Computed values

Ca₂TiO₂S₂ in I4/mmm, no. 139
functional: DFT (r2SCAN)
volume: 16 Å³/atom

PtRh₂O₄ in P2/c, no. 13
functional: DFT (r2SCAN)
calculated band gap: 0.0 eV

KCuMn₂F₆ in R32, no. 155
functional: hybrid DFT (HSE06)
calculated least direct gap: 3.28 eV

TiAuGa in F-43m
functional: r²SCANh
calculated band gap: 1.2 eV

V₃FeAs₂ in P4̄m2, no. 115
functional: DFT (PBEsol)
formation energy: -0.4 eV/atom

TaTc₃C in Pm3̄m, no. 221
functional: DFT (r2SCAN)
density: 12.02 g/cm³
cohesive energy: 7.02 eV/atom
states at Fermi level: 0.675 per eV per atom

PrIr₂O₆ in P3̄1m, no. 162
functional: DFT (PBE)
formation energy: -1.4 eV/atom

PbHgF₄ in I4₁/amd, no. 141
functional: r²SCAN+rVV10
volume: 15 Å³/atom

Li₂MnAs in F4̄3m, no. 216
functional: DFT (PBE)
largest atomic moment: 3.55 μB
magnetisation: 0.80 T
size of the spin polarisation at Fermi level: 74 %
lead of parallel spins over the best other order: 55 meV per magnetic atom

orthorhombic MnCoSi in Pnma
functional: DFT (r2SCAN)
magnetisation μ0M in r2SCAN: 1.28 T

NbCrSi in P-62m
functional: DFT (r2SCAN)
shear modulus: 113 GPa
Young's modulus: 279 GPa

Sr₄CrOsTc₂O₁₂ in P2₁, no. 4
functional: DFT (r2SCAN)
volume: 12 Å³/atom